* KO4Cl (001) (Pnma), 7.3 Å thick film: PBE+D3(BJ) E_vac − E_CBM 1.9 eV
* Ni2SbAs (11-20) (P-6m2), 9.4 Å thick film: DFT-PBEsol mean nearest-neighbour (NN) spacing 2.394 Å, z_max − z_min of the slab's atomic positions 7.823 Å, separation of the closest pair of atoms 2.304 Å
* CdZn2O3 (P3m1), neutral vacancy on the Cd sublattice (VCd), 24-atom supercell: DFT-PBE total spin moment m_s of the cell 1.97 Bohr magnetons, largest atomic spin magnetic moment 0.356 Bohr magnetons
* GeSiP2, sheet: r2SCAN+rVV10 E_vac − E_CBM 4.0 eV